DFT results

| crystal | symmetry | case | functional | remark | result |
|---|---|---|---|---|---|
| Pb5CdS3Te3 | P3m1 | - | SevenNet-l3i5 (machine-learned potential) | - | mean atomic volume 29.9 Å³/atom |
| InGaAs2 | P3m1 | - | optB88-vdW | - | min. optical phonon freq. at Γ (imag. as negative) 42.91 cm-1 |
| Li2TlAsS4 | I-42m | +0.5% equibiaxial strain in (100) | DFT-HSE06 | - | calculated bandgap energy 2.36 eV |
| Si3O4 | Pbam | - | MACE-MPA-0 (machine-learned potential) | - | K0 104 GPa |
| Mn2Fe5Pd | Imm2 | - | DFT-HSE06 | not the ground state; doubtful: the run may have ended in a false, metastable or unconverged electronic or spin state | DOS within ~0.2 eV of EF 0.503 states/eV per atom; spin polarization around the Fermi energy -43.47 %; maximum site-projected spin moment 3.134 μ_B |
| PdAu6Sn | I4/mmm | - | DFT-r2SCAN | - | K0 143 GPa |
| VTa2TiN4 | P3m1 | on the lattice of VRu2TiN4 | DFT-r2SCAN | - | ⟨dNN⟩ 2.127 Å; average first-shell bond length around the Ta site 2.197 Å |
| SbGaCl6 | R-3 | - | DFT-r2SCAN | - | G_VRH 19.55 GPa; E_Hill 48.22 GPa; elastic stiffness coefficient c11 51.29 GPa; elastic stiffness coefficient c12 9.60 GPa; elastic stiffness coefficient c13 23.22 GPa |